Calculated properties

- low-density amorphous structure of InGaZnO4 at 5.24 grams per cubic centimetre, Ga atom (bonded to 4 O; 3.60 Å from the defect) at interstitial H (charge -1; as H on metal; nearest metals Zn at 1.6 Å, Zn at 1.7 Å, In at 3.3 Å, Zn at 3.4 Å and Zn at 3.4 Å): r2SCAN meta-GGA (remark: such values missed their lab check; a learned potential made the glass; usually not the lowest form at this charge) quadrupole coupling C_Q of ⁷¹Ga 20.3 MHz, field-gradient asymmetry η 0.26